Simulation summary

With PBEsol+D3(BJ), we obtain for InSb (indium antimonide) (P4/mmm) a N(E) within ~0.2 eV of EF of 0.521 states/eV per atom and an average vF of 10.89 10⁵ m/s.
Calculations on CuZr (Pm-3m) ((111) in-plane biaxial strain of +2%) with DFT-PBE (remark: doubtful: the average over energy may be far from the value at the Fermi level itself, and can even change the other way) yield a N(E) within ~0.2 eV of EF of 1.406 states/eV per atom.
With DFT-PBEsol, we obtain for antiperovskite Fe3AlC (ε_[001] = +0.75%, uniaxial) a N(E) within ~0.2 eV of EF of 0.996 states/eV per atom, a spin polarization P close to the Fermi level of -52.16 %, a maximum local spin moment of 1.051 μB, an E_strain of 0.695 meV per atom and a stress along the uniaxial loading direction (positive for tension) of 3.244 GPa.
With DFT-PBEsol, we obtain for Sc6ZnInC2 (P4/mmm) a N(E) within ~0.2 eV of EF of 0.792 states/eV per atom.
With LAK, we obtain for Ag4PdNiSn2 (Pm) a N(E) within ~0.2 eV of EF of 0.436 states/eV per atom.
Calculations on a sheet of CuSnO2 with DFT-PBEsol yield a N(E) within ~0.2 eV of EF of 0.234 states/eV per atom.
With DFT-PBEsol, we obtain for MoNiCuAl (Pmmm) ((001) in-plane biaxial strain of -0.5%) a N(E) within ~0.2 eV of EF of 1.020 states/eV per atom, an average vF of 2.595 10⁵ m/s, an E_strain of 0.419 meV per atom and a mean in-plane stress (negative in compression) of -1.182 GPa.
Calculations on MnNbAs2 (P-3m1) (-2% biaxial strain in the (0001) plane) with DFT-r2SCAN yield a N(E) within ~0.2 eV of EF of 0.566 states/eV per atom, an average vF of 3.641 10⁵ m/s, a spin polarization P close to the Fermi level of -27.58 % and a maximum local spin moment of 2.851 μB.
Calculations on hcp yttrium (ε_[11-20] = -1.5%, uniaxial) with DFT-PBEsol yield a N(E) within ~0.2 eV of EF of 1.963 states/eV per atom, an average vF of 2.546 10⁵ m/s, an E_strain of 1.587 meV per atom and a stress along the uniaxial loading direction (positive for tension) of -0.997 GPa.
With DFT-PBEsol, we obtain for L12 NiAu3 (Pm-3m) (uniaxially strained by +3% along [110], zero transverse strain) (remark: doubtful) a N(E) within ~0.2 eV of EF of 0.666 states/eV per atom and an average vF of 4.635 10⁵ m/s.
With DFT-PBE, we obtain for CaHg2Sb2 (I4/mmm) a N(E) within ~0.2 eV of EF of 0.481 states/eV per atom.
Calculations on PtNi3SiGe3 (Pm) ((001) in-plane biaxial strain of -1%) with DFT-PBE yield a N(E) within ~0.2 eV of EF of 0.311 states/eV per atom, an E_strain of 2.158 meV per atom and a mean in-plane stress (negative in compression) of -2.304 GPa.
Calculations on Fe2PtNi (P2/m) (ε_[010] = -1.5%, uniaxial) with DFT-PBEsol yield a N(E) within ~0.2 eV of EF of 0.869 states/eV per atom, a spin polarization P close to the Fermi level of -54.16 % and a maximum local spin moment of 2.799 μB.
With DFT-PBE, we obtain for Mo3Fe3Sn2 (R-3m) a N(E) within ~0.2 eV of EF of 0.700 states/eV per atom, a spin polarization P close to the Fermi level of 9.40 % and a maximum local spin moment of 2.386 μB.
With DFT-PBE, we obtain for HfNiAl (P-62m) a N(E) within ~0.2 eV of EF of 0.432 states/eV per atom.
With DFT (LDA), we obtain for LaAg2In (Fm-3m) a N(E) within ~0.2 eV of EF of 0.422 states/eV per atom and an average vF of 6.146 10⁵ m/s.
With rSCAN, we obtain for GaAlPSb (R3m) (remark: doubtful) a N(E) within ~0.2 eV of EF of 0.017 states/eV per atom.
With DFT-PBEsol, we obtain for IrPt (R-3m) a N(E) within ~0.2 eV of EF of 1.302 states/eV per atom and an average vF of 4.908 10⁵ m/s.
Calculations on CoAg2Cu (P2/m) (+1.6% biaxial strain in the (010) plane, other dimensions held) with DFT-PBEsol yield a N(E) within ~0.2 eV of EF of 0.935 states/eV per atom, an average vF of 2.951 10⁵ m/s, a spin polarization P close to the Fermi level of -68.28 %, a maximum local spin moment of 1.732 μB and an E_strain of 6.005 meV per atom.
With DFT-PBEsol, we obtain for Ni3AgAl4 (Cmmm) ((001) in-plane biaxial strain of -0.75%) a N(E) within ~0.2 eV of EF of 0.326 states/eV per atom and a mean in-plane stress (negative in compression) of -1.266 GPa.
With DFT-r2SCAN, we obtain for MoPt (P4/mmm) a N(E) within ~0.2 eV of EF of 0.863 states/eV per atom and an average vF of 4.539 10⁵ m/s.
With PBEsol+D3(BJ), we obtain for Sb4Se2STe3 (Cm) (+4.5% biaxial strain parallel to (010), zero out-of-plane strain) (remark: doubtful: the average over energy may be far from the value at the Fermi level itself, and can even change the other way) a N(E) within ~0.2 eV of EF of 0.202 states/eV per atom.
Calculations on Ta2ZnSn (Pmmm) with DFT (LDA) yield a N(E) within ~0.2 eV of EF of 0.550 states/eV per atom.
With WC, we obtain for ZrTiSi2 (Cmmm) (remark: doubtful) a N(E) within ~0.2 eV of EF of 0.518 states/eV per atom.
With DFT-PBE, we obtain for MnFe (Pm-3m) a N(E) within ~0.2 eV of EF of 1.163 states/eV per atom, an average vF of 3.098 10⁵ m/s, a spin polarization P close to the Fermi level of 49.31 % and a maximum local spin moment of 1.661 μB.
With DFT-PBEsol, we obtain for a nanosheet of Fe2STe (in-plane uniaxial ε = +2.4%, ⊥ shortest lattice translation) a N(E) within ~0.2 eV of EF of 0.702 states/eV per atom.
With WC, we obtain for PtGe2 (platinum digermanide) (Pnnm) a N(E) within ~0.2 eV of EF of 0.369 states/eV per atom.
Calculations on PdNiGe2 (Pmn21) with DFT-PBE yield a N(E) within ~0.2 eV of EF of 0.331 states/eV per atom.
With DFT (LDA), we obtain for LiPdIn2 (Fm-3m) a N(E) within ~0.2 eV of EF of 0.266 states/eV per atom and an average vF of 10.34 10⁵ m/s.
Calculations on Ag2CuIn (P3m1) ([11-20]–[0001] shear strain: +4.5%) with DFT-PBEsol yield a N(E) within ~0.2 eV of EF of 0.282 states/eV per atom, an average vF of 10.08 10⁵ m/s, an E_strain of 3.604 meV per atom and a τ of 1.456 GPa.
Calculations on TiTaGeSi3 (C2) (at a pressure of 3 GPa) with DFT-PBE yield a N(E) within ~0.2 eV of EF of 0.265 states/eV per atom.
With WC, we obtain for InGaPSb (R3m) a N(E) within ~0.2 eV of EF of 0.148 states/eV per atom.